Ti3PN (Cmcm)
functional: r2SCAN
shear modulus of elasticity: 124 GPa
Young modulus: 309 GPa
Poisson's ratio ν: 0.24
crystal density: 4.98 g/cc
inverse volume compressibility: 200 GPa
A^U: 0.37

Fe5NiSi2 (P-4m2)
functional: r2SCAN
local magnetic moment on Ni: 0.50 Bohr magnetons
local magnetic moment on Si: -0.06 Bohr magnetons

C12H18BaN8O10 (C2)
functional: r2SCAN+rVV10
shear modulus of elasticity: 10.3 GPa
Young modulus: 27.4 GPa
Poisson's ratio ν: 0.33
crystal density: 2.09 g/cc
inverse volume compressibility: 24.9 GPa
A^U: 1.7

MgCuSi (P4/nmm)
functional: r2SCAN
occupation n_3d per Cu atom: 9.7
band center ε_3d − EF of occupied Cu states: -3.84 eV
occupation n_3p per Si atom: 3.9
band center ε_3p − EF of occupied Si states: -3.09 eV

Ce2NbReN6 (P2_1/c)
functional: r2SCAN
CIE L*: 72
color coordinate a*: -1
b* value: -1
CIELAB chroma C*: 1

VOF2 (vanadium oxydifluoride) (P2)
functional: HSE06
max. abs. magnetic moment per V atom (within atomic spheres): 0.74 Bohr magnetons
max. abs. magnetic moment per O atom (within atomic spheres): 0.12 Bohr magnetons

Rb3SbSe3 (P213)
functional: r2SCAN + spin-orbit coupling
spin splitting of the valence band: 19 meV
spin-splitting coefficient αVB: 0.23 eV Å
conduction-band spin splitting: 10 meV
spin-splitting strength α in the conduction band: 0.13 eV Å

Li3CrH7 (Cm)
functional: r2SCAN
magnetic moment per atom: 0.0 μB per atom

Ta3WTe2S6 (Imm2)
functional: r2SCAN+rVV10
bare intraband plasma frequency ħω_p: 2.20 eV
smallest principal value of unscreened ħω_p: 0.41 eV
ħω of the lowest plasmon: 21.05 eV
total solar absorptance of an opaque surface: 68 %
luminous transmittance of a 10 nm thick film: 52 %
hyperbolic spectral bandwidth Δ(ħω): 0.37 eV

Gd2CoGe2 (C2/m)
functional: r2SCAN
occupation n_4s per Ge atom: 1.4
band center ε_4s − EF of occupied Ge states: -8.75 eV
occupation n_4p per Ge atom: 3.0
band center ε_4p − EF of occupied Ge states: -2.66 eV

CaSiO3 (calcium metasilicate) (Imma)
functional: HSE06
computed smallest direct gap: 5.99 eV
computed Eg^SOC: 5.99 eV

NiPdZnAl (P4mm)
functional: r2SCAN
stiffness coefficient c11: 196 GPa
stiffness coefficient c12: 154 GPa
stiffness coefficient c13: 156 GPa
stiffness coefficient c33: 184 GPa
stiffness coefficient c44: 103 GPa
stiffness coefficient c66: 97.1 GPa

Li2AgSn (Fm-3m)
functional: r2SCAN
interband ε2 at 3 eV: 10
interband ε2 at 5 eV: 3.5

HfNiGe2 (P4/nmm)
functional: r2SCAN
occupation n_5d per Hf atom: 3.2
band center ε_5d − EF of occupied Hf states: -2.89 eV
occupation n_3d per Ni atom: 8.9
band center ε_3d − EF of occupied Ni states: -2.27 eV
occupation n_4s per Ge atom: 1.4
band center ε_4s − EF of occupied Ge states: -9.06 eV

K2PrErS4 (P2/m)
functional: HSE06
remark: 4f levels left out
computed smallest direct gap: 3.11 eV

YMg2Ti3S8 (R-3m)
functional: r2SCAN
bulk modulus K: 75 GPa

NiRh4Zn5 (P4/mmm)
functional: r2SCAN
hyperbolic spectral bandwidth Δ(ħω): 0.00 eV
average interband ε₂ between 800 and 2500 nm: 23

TbAgCr2O8 (I-4m2)
functional: r2SCAN
dNN(Cr–O): 1.64 Å
dNN(Tb–O): 2.32 Å
dNN(Ag–O): 2.36 Å

ErNi4As2 (P4_2/mnm)
functional: r2SCAN
abs(CQ) for As: 48.6 MHz
highest ν_NQR(As): 26.2 MHz

Sr2Ag4InBi3 (P-4m2)
functional: r2SCAN+rVV10
mean net atomic charge of Sr from Bader analysis: 1.43 e
mean net atomic charge of Ag from Bader analysis: -0.35 e
mean net atomic charge of In from Bader analysis: 0.06 e
mean net atomic charge of Bi from Bader analysis: -0.51 e

Li2YReN4 (C2)
functional: r2SCAN
occupation n_4d per Y atom: 1.4
occupied Y 4d band center relative to the valence band maximum: -2.36 eV
occupation n_5d per Re atom: 4.2
occupied Re 5d band center relative to the valence band maximum: -4.14 eV
occupation n_2p per N atom: 4.2
occupied N 2p band center relative to the valence band maximum: -2.14 eV

C16H17BrN2O4 (P-1)
functional: r2SCAN+rVV10
hole effective mass mh* at 14° from [010]: 5.2 mₑ
hole mass mh at 13 degrees from [10−1]: 6.5 mₑ
effective mass of holes at 27° to the a-axis: 22 mₑ

C3H19NNa2O12P2 (P-1)
functional: r2SCAN+rVV10 shifted to the HSE06 gap
zero-frequency electronic refractive index: 1.56
optical dielectric constant: 2.43
n(589 nm): 1.57
optical birefringence (λ → ∞): 0.016
birefringence at a wavelength of 589 nm: 0.016
Abbe's number: 74

LaCu2Al3 (Cmcm)
functional: r2SCAN
real relative permittivity (n² − k²) at 633 nm: -2.0
ε2 at 633 nm: 25